A surface Mo atom (bonded to 10 Mo, and to B and Cl of the adsorbate; 0.1 Å above the adsorbate-free surface's top heavy atom; one of 2 alike) beside reacted BCl3 (split into BCl (on Mo) and 2 × Cl (on Mo)) on bare Mo(110) (coverage 0.89 per nm²) was studied in r2SCAN ΔSCF on r2SCAN+rVV10 geometries (remark: its lab check passed, but had no case like this; other products may be lower), where its core-level Mo 3d5/2 binding energy (from the Fermi level, calibrated to one measured line) equals 227.73 eV, its core-level Mo 3d5/2 binding-energy shift (relative to the substrate's own line) equals -0.16 eV, its initial-state part of the Mo 3d5/2 shift (relative to the substrate's own line) equals -0.09 eV and its final-state (screening) part of the Mo 3d5/2 shift (relative to the substrate's own line) equals -0.07 eV.